First-principles data

* K8Ba4Y4Se11SI3Br (P21/m): DFT-r2SCAN bulk modulus K 25 GPa
* Ti3Pt3GaGeSi (Cm), (10-1) surface: DFT-r2SCAN surface energy γ 1.86 J/m²